We ran r2SCAN on the point defect V_Al⁰ in B2 AlRh (32 atoms per supercell) and found that its DOS near EF (about ±0.4 eV) is 0.176 states/eV per atom.

We ran r2SCAN on Fe₂Co₃PtNi₂ (space group Pmmm) and found that its DOS near EF (about ±0.4 eV) is 0.647 states/eV per atom, its spin polarisation in the vicinity of the Fermi level is -57.49 % and its largest local spin magnetic moment μ_spin is 3.140 Bohr magnetons.

We ran PBEsol on the point defect P_N (site 2 of 2) in Ti₂NbCN₂ (space group Imm2) (10% P doping) and found that its DOS near EF (about ±0.4 eV) is 0.398 states/eV per atom.

When ScTaH₂ (space group Pmmm) (biaxially strained by -0.75% in the (001) plane (tetragonal {001})) is calculated with PBEsol, the DOS near EF (about ±0.4 eV) is 0.389 states/eV per atom.

We ran LAK on Au₂Ag₃Pd₃In₂ (space group Pm) and found that its DOS near EF (about ±0.4 eV) is 0.281 states/eV per atom.

When Cs2AgTiF6 (space group Fm-3m) is calculated with LDA (remark: doubtful), the DOS near EF (about ±0.4 eV) is 0.449 states/eV per atom and the spin polarisation in the vicinity of the Fermi level is 82.42 %.

We ran r2SCAN on TiMoS3Te (space group P3m1) and found that its DOS near EF (about ±0.4 eV) is 0.322 states/eV per atom and its largest local spin magnetic moment μ_spin is 0.138 Bohr magnetons.

When the point defect Ta_Nb (site 1 of 2) in ordered NbW₀.₅Mo₀.₅S₄ (space group Pmm2) (1 of 8 replaced) is calculated with GFN1-xTB (tight binding), the DOS near EF (about ±0.4 eV) is 0.636 states/eV per atom.

We ran PBE on the point defect V_W⁰ in alpha-tungsten disilicide (27 atoms per supercell) and found that its DOS near EF (about ±0.4 eV) is 0.163 states/eV per atom.

When AlIn (space group P4/mmm) is calculated with r2SCAN (remark: doubtful), the DOS near EF (about ±0.4 eV) is 0.406 states/eV per atom.

We ran PBEsol on the point defect Sn_Si⁰ in GeSiCSn (space group P3m1) (36 atoms per supercell) and found that its DOS near EF (about ±0.4 eV) is 0.110 states/eV per atom.

When a neutral Se vacancy in TaMo3S6Se2 (space group Imm2) (24-atom cell) is calculated with optB88-vdW, the DOS near EF (about ±0.4 eV) is 0.309 states/eV per atom.

When the point defect Pb_Sn (site 1 of 2) in Ni₂CuSn (space group Amm2) (1 of 8 replaced) is calculated with LDA, the DOS near EF (about ±0.4 eV) is 0.636 states/eV per atom.

We ran PBEsol on the point defect Cd_Al (next to 6 Al and 6 Nb) in TiNbAlC (space group P6̄m2) (1 of 8 replaced) and found that its DOS near EF (about ±0.4 eV) is 0.354 states/eV per atom.

When the point defect Au_Ni in RuNiAl₂ (space group Fm3̄m) (1 of 8 replaced) is calculated with PBE, the DOS near EF (about ±0.4 eV) is 0.412 states/eV per atom.

We ran PBE on the point defect Ga_Au in AuAg₃ (space group P6₃/mmc) (1 of 6 replaced) (remark: doubtful) and found that its DOS near EF (about ±0.4 eV) is 0.249 states/eV per atom.

We ran revTPSS on NbTaTi2Si4 (space group Pmmm) and found that its DOS near EF (about ±0.4 eV) is 0.499 states/eV per atom.

We ran PBEsol on a sheet of WReMoS3Se3 (remark: doubtful) and found that its DOS near EF (about ±0.4 eV) is 0.362 states/eV per atom.

When the point defect As_C (next to 3 Nb and 1 Si) in NbSiC₂ (space group P6₃mc) (1 of 16 replaced) is calculated with PBE, the DOS near EF (about ±0.4 eV) is 0.393 states/eV per atom.

When the point defect Hg_In in hafnium indium carbide MAX phase (1 of 8 replaced) is calculated with r2SCAN+rVV10, the DOS near EF (about ±0.4 eV) is 0.272 states/eV per atom.

When MoTi₃S₈ (space group Cmmm) is calculated with r2SCAN, the DOS near EF (about ±0.4 eV) is 0.485 states/eV per atom.

When the point defect W_Mo (site 2 of 2) in MoN (molybdenum mononitride) (space group P6₃/mmc) (1 of 16 replaced) is calculated with WC, the DOS near EF (about ±0.4 eV) is 0.416 states/eV per atom.

We ran LDA on the point defect Co_Ni⁰ in CoNiSi₄ (space group R3̄m) (24 atoms per supercell) and found that its DOS near EF (about ±0.4 eV) is 0.217 states/eV per atom.

When the point defect V_S⁰ (site 6 of 8) in ordered ZrW₀.₅Mo₀.₅S₄ (space group P3m1) (36 atoms per supercell) is calculated with PBE+D3(BJ), the DOS near EF (about ±0.4 eV) is 0.284 states/eV per atom.